Mg2PbZn2Te5 (space group R3m) by r²SCAN => CBM effective mass 0.78 m_e
MgPb2Zn3Te6 (space group P3m1) by HLE16 => CBM effective mass 0.81 m_e
Y2S2Se (space group Immm) by r²SCAN => CBM effective mass 0.47 m_e
Li₄CaBi₂ (space group R3̄m, No. 166) by PBEsol => CBM effective mass 0.32 m_e
ordered Ba₀.₅Sr₀.₅TlI₃ (space group R3, No. 146), under uniaxial strain of +4.5% in the [0001] direction, other dimensions fixed by PBEsol+D3 (remark: doubtful: it relaxed to a cell whose proportions differ from the given one's by over 8%) => CBM effective mass 0.85 m_e
YCuS₂ (space group P3m1, No. 156) by OFR2 => CBM effective mass 0.83 m_e
ZnAlGaSe₂Te₂ (space group C2, No. 5) by HSE03 (remark: doubtful) => CBM effective mass 0.30 m_e
IrF₃ (space group R3̄c, No. 167) by PBEsol (remark: doubtful) => CBM effective mass 9.12 m_e
ordered CsMg₀.₅Cd₀.₅P (space group P4̄m2, No. 115) by r²SCAN => CBM effective mass 0.29 m_e
C₈H₂₄N₆NiO₄ (space group P1̄, No. 2) by rVV10 (remark: doubtful) => CBM effective mass 5.89 m_e
Mg3Zn5S6Te2 (space group P3m1) by vdW-DF2 => CBM effective mass 0.18 m_e
Cd3Zn3SSe5 (space group P3m1) by WC => CBM effective mass 0.07 m_e
CuCNS (space group P6₃mc, No. 186) by r²SCAN => CBM effective mass 0.76 m_e
ordered In₀.₂₅Al₀.₇₅As₀.₅P₀.₅ (space group Pm, No. 6) by vdW-DF2 (remark: doubtful) => CBM effective mass 0.36 m_e
3R-ScCuO₂, (0001) in-plane biaxial strain of +4.5%, no out-of-plane cell relaxation by r2SCAN-L => CBM effective mass 0.84 m_e
Mg2SnSiN4 (space group I-42m), at 1.5 GPa by HSE06 => CBM effective mass 0.26 m_e
BaZrO₃ (space group P2₁/m, No. 11) by PBEsol => CBM effective mass 0.56 m_e
Cs2NaNF6 (space group Fm-3m), at 9 GPa by rev-vdW-DF2 => CBM effective mass 1.49 m_e
C₁₄H₄S₁₂ (space group P2₁, No. 4) by r2SCAN+D3(BJ) (remark: doubtful) => CBM effective mass 3.91 m_e
AsSe (space group P2₁/c, No. 14), at 2 gigapascals by rev-vdW-DF2 => CBM effective mass 0.45 m_e
PbGe₇SeTe₇ (space group Cm, No. 8) by r²SCAN => CBM effective mass 0.29 m_e
C6H3Cl3 (space group C2/c), -0.8% biaxial strain in the (001) plane by rVV10 (remark: doubtful) => CBM effective mass 1.16 m_e
CuAg₃Zn₂Si₂S₈ (space group P1, No. 1), under uniaxial strain of -1% in the [010] direction by PBEsol => CBM effective mass 0.20 m_e
Cu2HgTiS4 (space group I-42m), +2.25% uniaxial strain along [100], other dimensions held by WC => CBM effective mass 0.67 m_e
In₅AlP₅Sb (space group Pmm2, No. 25), under uniaxial strain of +2% in the [100] direction by r²SCAN => CBM effective mass 0.08 m_e
BaHfSb₂O₈ (space group C2/m, No. 12), (001) in-plane biaxial strain of +1.5%, no out-of-plane cell relaxation by r²SCAN => CBM effective mass 0.48 m_e
Si₃CO₈ (space group C2, No. 5) by r2SCAN+D3(BJ) => CBM effective mass 0.59 m_e
La2Zr2O7 (space group Fd-3m), -2% biaxial strain in the (001) plane by HSE06 => CBM effective mass 0.85 m_e
crystalline borazine (BNH₂), at 0.5 gigapascals by HSE06+D3(BJ) => CBM effective mass 1.63 m_e
Ga₂Al₄As₃Sb₃ (space group P3m1, No. 156) by HSE06 => CBM effective mass 0.09 m_e
C₂₂H₁₀Cl₄N₂ (space group P1̄, No. 2), at 1 gigapascals by HSE06+D3(BJ) => CBM effective mass 1.80 m_e
C₆Al₂Cl₁₀N₂S₄ (space group P1̄, No. 2), at 1.5 gigapascals by LDA => CBM effective mass 1.63 m_e